Calculated properties

Formula	Symmetry	System	Method	Remark	Result
TiCdTl$_{2}$S$_{4}$	I$\bar{4}$2m, No. 121	-	hybrid DFT (HSE06)	doubtful: it includes the strain energy of another functional's geometry	formation enthalpy -0.83 eV atom⁻¹
Co$_{4}$RuZr	F$\bar{4}$3m, No. 216	(001) plane strained biaxially by -1%	DFT (PBEsol)	-	magnetic moment 1.05 μB/atom